{"compound": "the aqueous equilibrium [NbOF4(H2O)]⁻ + HF ⇌ [NbF5(OH)]⁻ + H2O", "method": "ωB97M-V/SMD//B3LYP-D4 with 12 explicit outer waters plus a DLPNO-CCSD(T) correction found without them", "remark": "not checked against measurements, and ωB97M-V/SMD's mean absolute error on binding constants is 1.8 log units", "log K at 25 °C": -6.1}
{"compound": "reaction of [Ti(OH)4(H2O)2] with HCO3⁻ and H⁺ in water to give [Ti(HCO3)(OH)3(H2O)2] and H2O", "system": "ligand, in any protonation state: carbonate", "method": "r²SCAN-D4/SMD//B3LYP-D4 with no outer waters and a literature proton hydration energy", "remark": "not checked against measurements, and ωB97M-V/SMD's mean absolute error on binding constants is 8.1 log units", "log K at 25 °C": 9.5}
{"compound": "1:1 complex formation in water (Sb(OH)3 + C2H5NO2 ⇄ Sb(C2H4NO2)(OH)2(H2O))", "system": "ligand, in any protonation state: glycinate", "method": "DLPNO-CCSD(T)/CBS//B3LYP-D4 plus ωB97M-V/SMD solvation with no outer waters", "remark": "not checked against measurements, and ωB97M-V/SMD's mean absolute error on binding constants is 8.1 log units", "log K at 25 °C": -4.7}
{"compound": "the aqueous equilibrium [VOF3(OH)(H2O)]⁻ + HF ⇌ [VOF4(H2O)]⁻ + H2O", "method": "ωB97M-V/SMD//B3LYP-D4 with 12 explicit outer waters", "remark": "not checked against measurements, and ωB97M-V/SMD's mean absolute error on binding constants is 1.8 log units", "log K at 25 °C": 4.1, "ΔG°_rxn(25 °C) [kJ mol⁻¹]": -23.2}
{"compound": "aqueous ligand substitution [As(OH)3] + H⁺ + Cl⁻ → [AsCl(OH)2] + H2O", "method": "r²SCAN-D4/SMD//B3LYP-D4 with no outer waters and a literature proton hydration energy", "remark": "not checked against measurements, and ωB97M-V/SMD's mean absolute error on binding constants is 8.1 log units", "log K at 25 °C": 3.9}
{"compound": "[Si(OH)4](aq) + HF(aq) = [SiF(OH)3](aq) + H2O", "method": "r²SCAN-D4/SMD//B3LYP-D4 with no outer waters", "remark": "not checked against measurements, and ωB97M-V/SMD's mean absolute error on binding constants is 8.1 log units", "log K at 25 °C": 6.8}
{"compound": "[Sn(OH)6]²⁻(aq) + C2H2O4(aq) ⇌ [Sn(C2O4)(OH)4]²⁻(aq) + 2 H2O", "system": "ligand, in any protonation state: oxalate", "method": "ωB97M-V/SMD//B3LYP-D4 with 12 explicit outer waters", "remark": "not checked against measurements, and ωB97M-V/SMD's mean absolute error on binding constants is 1.8 log units", "log K at 25 °C": 16.5, "ΔG°_rxn(25 °C) [kJ mol⁻¹]": -94.4}
{"compound": "[Hf(OH)4(H2O)2](aq) + H3PO4(aq) = [Hf(HPO4)(OH)2(H2O)3](aq) + H2O", "system": "ligand, in any protonation state: phosphate", "method": "PBE0-D3(BJ)/SMD//B3LYP-D4 with 12 explicit outer waters", "remark": "not checked against measurements, and ωB97M-V/SMD's mean absolute error on binding constants is 1.8 log units", "log K at 25 °C": 6.8}
{"compound": "[Si(OH)4](aq) + C2H5NO2(aq) = [Si(C2H4NO2)(OH)3](aq) + H2O", "system": "ligand, in any protonation state: acetohydroxamate", "method": "LC-ωPBE-D3(BJ)/SMD//B3LYP-D4 with no outer waters", "remark": "not checked against measurements, and ωB97M-V/SMD's mean absolute error on binding constants is 8.1 log units", "log K at 25 °C": -1.4}
{"compound": "reaction of [TaF2(OH)4]⁻ with HF in water to give [TaOF3(OH)(H2O)]⁻ and H2O", "method": "ωB97M-V/SMD//B3LYP-D4 with no outer waters", "remark": "not checked against measurements, and ωB97M-V/SMD's mean absolute error on binding constants is 8.1 log units", "log K at 25 °C": 9.8, "ΔG°_rxn(25 °C) [kJ mol⁻¹]": -56.1}
{"compound": "aqueous-phase complexation reaction NbO(OH)3(H2O)2 + C2H2O4 ⇌ NbO(C2O4)(OH)(H2O)2 + 2 H2O", "system": "ligand, in any protonation state: oxalate", "method": "ωB97M-V/SMD//B3LYP-D4 with 12 explicit outer waters", "remark": "not checked against measurements, and ωB97M-V/SMD's mean absolute error on binding constants is 1.8 log units", "log K at 25 °C": 8.2, "ΔG°_rxn(25 °C) [kJ mol⁻¹]": -46.8}
{"compound": "the aqueous equilibrium [Ti(OH)4(H2O)2] + C6H6O2 ⇌ [Ti(C6H4O2)(OH)2(H2O)2] + 2 H2O", "system": "ligand, in any protonation state: catecholate", "method": "PBE0-D3(BJ)/SMD//B3LYP-D4 with no outer waters", "remark": "not checked against measurements, and ωB97M-V/SMD's mean absolute error on binding constants is 8.1 log units", "log K at 25 °C": 7.4}
{"compound": "reaction of [Ta(O2)2(OH)2(H2O)]⁻ with H2O2 in water to give [Ta(O2)3(H2O)2]⁻ and H2O", "system": "ligand, in any protonation state: peroxide", "method": "ωB97M-V/SMD//B3LYP-D4 with no outer waters", "remark": "not checked against measurements, and ωB97M-V/SMD's mean absolute error on binding constants is 8.1 log units", "log K at 25 °C": -1.2, "ΔG°_rxn(25 °C) [kJ mol⁻¹]": 7.0}
{"compound": "ligand exchange reaction [Zr(OH)2(H2O)6]²⁺ + H4SiO4 → [Zr(H3SiO4)(OH)(H2O)6]²⁺ + H2O in water", "system": "ligand, in any protonation state: silicate", "method": "PBE0-D3(BJ)/SMD//B3LYP-D4 with no outer waters", "remark": "not checked against measurements, and ωB97M-V/SMD's mean absolute error on binding constants is 8.1 log units", "log K at 25 °C": 2.5}
{"compound": "ligand exchange reaction [ZrF(OH)(H2O)6]²⁺ + HF → [ZrF2(H2O)6]²⁺ + H2O in water", "method": "DLPNO-CCSD(T)/CBS//B3LYP-D4 plus ωB97M-V/SMD solvation with no outer waters", "remark": "not checked against measurements, and ωB97M-V/SMD's mean absolute error on binding constants is 8.1 log units", "log K at 25 °C": 9.1}
{"compound": "[GeCl(OH)4]⁻(aq) + Cl⁻(aq) + H⁺(aq) ⇌ [GeCl2(OH)3]⁻(aq) + H2O", "method": "ωB97M-V/SMD//B3LYP-D4 with no outer waters and a literature proton hydration energy", "remark": "not checked against measurements, and ωB97M-V/SMD's mean absolute error on binding constants is 8.1 log units", "log K at 25 °C": 5.6, "ΔG°_rxn(25 °C) [kJ mol⁻¹]": -32.1}
{"compound": "reaction of [TeO(OH)5]⁻ with H4SiO4 in water to give [TeO(H3SiO4)(OH)4]⁻ and H2O", "system": "ligand, in any protonation state: silicate", "method": "ωB97M-V/SMD//B3LYP-D4 with 12 explicit outer waters", "remark": "not checked against measurements, and ωB97M-V/SMD's mean absolute error on binding constants is 1.8 log units", "log K at 25 °C": -2.5, "ΔG°_rxn(25 °C) [kJ mol⁻¹]": 14.5}
{"compound": "1:1 complex formation in water (SiF2(OH)2 + HF ⇄ SiF3(OH)(H2O))", "method": "ωB97M-V/SMD//B3LYP-D4 with no outer waters", "remark": "not checked against measurements, and ωB97M-V/SMD's mean absolute error on binding constants is 8.1 log units", "log K at 25 °C": 1.3, "ΔG°_rxn(25 °C) [kJ mol⁻¹]": -7.2}
{"compound": "[GeF(OH)5]2- + HF = [GeF2(OH)4]2- + H2O (aqueous)", "method": "r²SCAN-D4/SMD//B3LYP-D4 with 12 explicit outer waters", "remark": "not checked against measurements, and ωB97M-V/SMD's mean absolute error on binding constants is 1.8 log units", "log K at 25 °C": 4.7}
{"compound": "the aqueous equilibrium [MoO(OH)3(H2O)] + Cl⁻ + H⁺ ⇌ [MoOCl(OH)2(H2O)2]", "method": "ωB97M-V/SMD//B3LYP-D4 with no outer waters and a literature proton hydration energy", "remark": "not checked against measurements, and ωB97M-V/SMD's mean absolute error on binding constants is 8.1 log units", "log K at 25 °C": 6.8, "ΔG°_rxn(25 °C) [kJ mol⁻¹]": -38.6}
{"compound": "reaction of [SiF3(OH)2]⁻ with HF in water to give [SiF4(OH)]⁻ and H2O", "method": "r²SCAN-D4/SMD//B3LYP-D4 with no outer waters", "remark": "not checked against measurements, and ωB97M-V/SMD's mean absolute error on binding constants is 8.1 log units", "log K at 25 °C": 7.2}
{"compound": "the aqueous equilibrium [WO2(O2)(OH)]⁻ + H2O2 ⇌ [WO(O2)2(OH)(H2O)]⁻", "system": "ligand, in any protonation state: peroxide", "method": "ωB97M-V/C-PCM//B3LYP-D4 with no outer waters", "remark": "not checked against measurements, and ωB97M-V/SMD's mean absolute error on binding constants is 8.1 log units", "log K at 25 °C": 6.7}
{"compound": "[Sn(OH)4(H2O)2](aq) + HF(aq) = [SnF(OH)3(H2O)2](aq) + H2O", "method": "PBE0-D3(BJ)/SMD//B3LYP-D4 with 12 explicit outer waters", "remark": "not checked against measurements, and ωB97M-V/SMD's mean absolute error on binding constants is 1.8 log units", "log K at 25 °C": 3.4}
{"compound": "equilibrium in water between reactants [VO2(H2O)4]⁺ + H4SiO4 and products [VO(H3SiO4)(OH)(H2O)3]⁺ + H2O", "system": "ligand, in any protonation state: silicate", "method": "DLPNO-CCSD(T)/CBS//B3LYP-D4 plus ωB97M-V/SMD solvation with no outer waters", "remark": "not checked against measurements, and ωB97M-V/SMD's mean absolute error on binding constants is 8.1 log units", "log K at 25 °C": -6.0}
{"compound": "the aqueous equilibrium [Si(OH)4] + C3H4O4 ⇌ [Si(C3H3O4)(OH)3(H2O)]", "system": "ligand, in any protonation state: malonate", "method": "ωB97M-V/SMD//B3LYP-D4 with 12 explicit outer waters", "remark": "not checked against measurements, and ωB97M-V/SMD's mean absolute error on binding constants is 1.8 log units", "log K at 25 °C": -6.3, "ΔG°_rxn(25 °C) [kJ mol⁻¹]": 35.8}
{"compound": "the aqueous equilibrium [MoO2(OH)2(H2O)] + C9H7NO ⇌ [MoO2(C9H6NO)(OH)(H2O)] + H2O", "system": "ligand, in any protonation state: 8-hydroxyquinolinate", "method": "ωB97M-V/SMD//B3LYP-D4 with 12 explicit outer waters", "remark": "not checked against measurements, and ωB97M-V/SMD's mean absolute error on binding constants is 1.8 log units", "log K at 25 °C": 9.1, "ΔG°_rxn(25 °C) [kJ mol⁻¹]": -51.7}
{"compound": "the aqueous equilibrium [SiO(OH)3]⁻ + C2H5NO2 ⇌ [Si(C2H4NO2)(OH)4]⁻", "system": "ligand, in any protonation state: glycinate", "method": "ωB97M-V/SMD//B3LYP-D4 with 12 explicit outer waters", "remark": "not checked against measurements, and ωB97M-V/SMD's mean absolute error on binding constants is 1.8 log units", "log K at 25 °C": -7.0, "ΔG°_rxn(25 °C) [kJ mol⁻¹]": 40.2}
{"compound": "1:1 complex formation in water (Ge(OH)4 + C2H2O4 ⇄ Ge(C2O4)(OH)2(H2O)2)", "system": "ligand, in any protonation state: oxalate", "method": "ωB97M-V/SMD//B3LYP-D4 with no outer waters", "remark": "not checked against measurements, and ωB97M-V/SMD's mean absolute error on binding constants is 8.1 log units", "log K at 25 °C": -2.1, "ΔG°_rxn(25 °C) [kJ mol⁻¹]": 12.1}
{"compound": "[VO(OH)3](aq) + H4SiO4(aq) = [VO(H3SiO4)(OH)2](aq) + H2O", "system": "ligand, in any protonation state: silicate", "method": "LC-ωPBE-D3(BJ)/SMD//B3LYP-D4 with no outer waters", "remark": "not checked against measurements, and ωB97M-V/SMD's mean absolute error on binding constants is 8.1 log units", "log K at 25 °C": 0.2}
{"compound": "[Sb(OH)4]⁻(aq) + Cl⁻(aq) + H⁺(aq) ⇌ [SbCl(OH)3]⁻(aq) + H2O", "method": "ωB97M-V/SMD//B3LYP-D4 with no outer waters and a literature proton hydration energy", "remark": "not checked against measurements, and ωB97M-V/SMD's mean absolute error on binding constants is 8.1 log units", "log K at 25 °C": 16.9, "ΔG°_rxn(25 °C) [kJ mol⁻¹]": -96.6}
{"compound": "reaction of [WO3(OH)]⁻ with H4SiO4 in water to give [WO3(H3SiO4)]⁻ and H2O", "system": "ligand, in any protonation state: silicate", "method": "LC-ωPBE-D3(BJ)/SMD//B3LYP-D4 with no outer waters", "remark": "not checked against measurements, and ωB97M-V/SMD's mean absolute error on binding constants is 8.1 log units", "log K at 25 °C": 1.3}
{"compound": "aqueous-phase complexation reaction Ti(OH)4(H2O)2 + C10H16N2O8 ⇌ Ti(C10H12N2O8)(H2O) + 5 H2O", "system": "ligand, in any protonation state: ethylenediaminetetraacetate", "method": "r²SCAN-D4/SMD//B3LYP-D4 with no outer waters", "remark": "not checked against measurements, and ωB97M-V/SMD's mean absolute error on binding constants is 8.1 log units", "log K at 25 °C": 26.3}